Computed values

low quartz (silicon(IV) oxide), complex formed by a nitrogen dopant on an oxygen site and a sodium interstitial defect (N_O–Naᵢ), charge +1, spin 1/2, about C1 symmetry, nucleus: Na with 5 O at 2.16 to 2.53 Å and 1 N at 2.43 Å, part of the defect, 2.43 Å from the atom with the most spin / r²SCAN on HSE06 geometries (remark: the isotropic part lacks core polarization) / isotropic part of the sodium-23 hyperfine tensor: -4.79 MHz / anisotropic ²³Na hyperfine constant b (A∥ = a + 2b): 0.60 MHz
single S atom on a freestanding h-BN monolayer with one B vacancy, translocation transition state / r²SCAN+rVV10 / computed band gap at Γ for a periodic sheet of 71 atoms: 1.18 eV
Ge(111), with one H on each top Ge atom, etch step (*Ge)3GeCl + Cl2(g) → (*Ge)2GeCl2 + *GeCl (Cl2 breaking the Ge-Ge back bond), 1.25 nm² cell / rev-vdW-DF2//r²SCAN+rVV10 (remark: not checked against measurements; a ligand bridges two atoms, which the equation doesn't show; other bonds change too) / relative energy of the product (separated reactants = 0): -0.66 eV
bilayer of GaSe-type Ga2SSe (S-Ga-Ga-Se from the bottom) on GaS in AbbA CaaC stacking, site letters run upward, cations lowercase and anions uppercase, layers constrained to equal in-plane lattice constants / rev-vdW-DF2 (remark: not checked against measurements) / electrostatic potential offset between vacuum plateaus (top minus bottom): 263.7 mV / interlayer shear mode (SM) frequency for rigid layers: 15.6 1/cm / interlayer breathing frequency ωLB in the rigid-layer model: 28.6 1/cm
Ti2AlN (P63/mmc), O migration by the interstitial mechanism, at the highest saddle for diffusion in three dimensions, O next to 6 Ti, host N displaced off the lattice sites / r2SCAN / smallest ħω of the three localized O modes in a rigid host lattice: 54 meV / energy quantum of the second-highest of the three localised oxygen vibrations with the host held fixed: 58 meV / highest of the three localised-mode energies of oxygen (frozen host): 69 meV
BN (boron nitride) (F-43m, #216), complex formed by an oxygen dopant on a nitrogen site and a sulfur dopant on a nitrogen site (ON–SN), charge +1, spin 1/2, about Cs symmetry, nucleus: B with 3 N at 1.53 to 1.54 Å and 1 S at 1.78 Å, 2.66 Å from the atom with the most spin / r²SCAN on HSE06 geometries (remark: this charge is never the stable one; in a test radical the isotropic part was over 25% off the all-electron value) / ¹¹B Fermi contact term A_iso: 27.0 MHz / b(¹¹B) (A∥ = a + 2b): 2.56 MHz
Nb (columbium) (Im-3m, #229), Fe on Nb's site at the 1/2⟨111⟩ edge dislocation, dislocation with b = 1/2⟨111⟩ lying along ⟨112⟩ in the (110) slip plane, defect–image distance 8.0 Å along the line / r²SCAN on PBEsol geometries (remark: this method missed its lab check in other metals) / defect–dislocation interaction energy, with attraction counted as positive: 0.54 eV
gaseous PS2, name: phosphorus disulfide / binary-encounter-Bethe (BEB) theory on G0W0 levels//ωB97X-D3(BJ) (remark: not checked against measurements) / Maxwellian EII rate coefficient at kT_e = 2 eV: 4.4e-16 m³/s / Maxwellian EII rate coefficient at kT_e = 3 eV: 3.4e-15 m³/s / Maxwellian EII rate coefficient at kT_e = 5 eV: 2e-14 m³/s / Maxwellian EII rate coefficient at kT_e = 10 eV: 9.3e-14 m³/s
dissociation of adsorbed (CH₃)₃CNH₂ into adsorbed CH₃C(CH₂)(CH₃)NH₂ and H on CO-precovered Mo(110) (10.7 CO per nm²), slab area 1.12 × 10⁻¹⁴ cm² per cell / harmonic transition-state theory on optB88-vdW//rev-vdW-DF2 (remark: the same calculation in rev-vdW-DF2 missed its lab check on clean surfaces' barriers; may be too fast, as any rise to the separated fragments isn't counted) / log10 k_fwd (s⁻¹) at 200 °C: 0.0 / log10 k_fwd (s⁻¹) at 300 °C: 1.6 / log10 k_fwd (s⁻¹) at 400 °C: 2.8
wurtzite GaN (P63mc), B on Ga's site next to Fe on Ga's site, charge -1, spin 2, about C1 symmetry, nucleus: Fe with 4 N at 2.04 to 2.08 Å, part of the defect and with the most spin / r²SCAN on HSE06 geometries (remark: transition-metal guests' couplings missed their lab check; the orbital term is left out, and may be large) / isotropic ⁵⁷Fe hyperfine coupling constant A_iso: -10.6 MHz / ⁵⁷Fe dipolar hyperfine parameter A_dip (A∥ = A_iso + 2A_dip): -4.56 MHz
reaction MoCp2* + H* → Mo(Cp)* + CpH* on Si-terminated hexagonal MoSi2(10-11) / RPBE//rev-vdW-DF2 (remark: the surface itself rearranges; the path may rise further; only an estimate, as no saddle converged) / ETS − EIS, with the reactants adsorbed separately as the initial state: 1.28 eV
scission of the Si-O bond of SiF-O by H₃PO₄ in aqueous solution, at a corner of the Si₆O₉ prism cluster (a model of SiO₂), on the edge joining its two triangular faces, with H on all other corners, 1 M etchant, 3 more waters treated explicitly, associative channel / r²SCAN-D4/SMD//B3LYP-D4 (remark: this method missed its lab check; in ωB97M-V/SMD it lies below a neighboring minimum, so is no barrier from that side) / TS3 free energy referenced to the free reactants (H transfer, 25 °C): 57.2 kJ mol⁻¹
amorphous In-Ga-Zn oxide (In:Ga:Zn = 2:3:1), In atom (bonded to 5 O; 2.50 Å from the defect) at an O vacancy with one H 6.0 Å away (charge -1; as H on metal; the missing O was bonded to 1 In and 2 Ga; the metals nearest to the vacant site are In at 2.0 Å, Zn at 2.3 Å, Ga at 2.5 Å, Ga at 3.0 Å and In at 3.1 Å) / r2SCAN (remark: not checked against measurements; a learned potential made the glass; it may ionize in a larger cell; metals trap two of the electrons, and in HSE06 such forms are almost never as stable as charge +1; without the cell's charged background, about 0.2 eV higher per unit of positive charge; with the core hole its sign may differ) / initial-state chemical shift of the In 1s binding energy from its mean in the defect-free film: 0.42 eV / initial-state In 1s core-level shift (CLS) from the same atom's binding energy in the pristine structure: 0.11 eV
In-Ga-Zn oxide (amorphous, 1:4:1 metal atomic ratio), O atom (bonded to 2 Ga and 1 Zn; 3.47 Å from the defect) at interstitial H (charge +1; as a hydroxyl; nearest metals Zn at 2.4 Å, In at 2.7 Å, In at 2.8 Å, Zn at 2.9 Å and Ga at 3.2 Å) / HSE06 on r²SCAN geometries (remark: such values missed their lab check; a learned potential made the glass) / nuclear quadrupole coupling constant C_Q of ¹⁷O: 5.16 MHz
zircon-type hafnium(IV) silicate, complex formed by a phosphorus dopant on a silicon site and a titanium dopant on a hafnium site (PSi–TiHf), charge 0, C2v symmetry, local vibrational mode: the 2nd highest of 2 / r2SCAN (remark: may lie within the host's longitudinal optical band) / proportion of the vibrational mode's kinetic energy localised on the phosphorus of the defect: 0.29 / fraction of the mode's kinetic energy on an O atom 1.52 Å from the defect's P (larger fraction of 2 such atoms): 0.28 / mode kinetic energy fraction on O at 1.52 Å from the defect P atom (lower value of 2 such neighbors): 0.17 / polar angle θ of the displacement relative to c (defect P): 83 °
H interstitial near the a-SiO₂/β-Ga₂O₃(-201) interface, 5.2 Å into the β-Ga2O3 from interface 1, bonded to 1 O at charge +1, bonded to 1 Ga at charge -1 / HSE06 (remark: one site in one model) / net magnetic moment (spin only) in charge state -1: 0.00 μB / d(H–Ga), shortest bond of the H atom, q = -1: 1.533 Å / atomic charge of H in the intrinsic atomic orbital basis, charge state -1: -0.15 e